First-principles data

| Crystal | Space group | Case | Functional | Remark | Result |
|---|---|---|---|---|---|
| orthorhombic SrPtO3 | Imma, No. 74 | -2% isotropic strain within the (100) plane | HSE06 | - | computed band gap 1.33 eV |
| monoclinic OsSbS | P2_1/c, No. 14 | - | PET-OMAD-S (machine-learned potential) | without LO-TO splitting | highest zone-center phonon frequency 437 cm⁻¹ |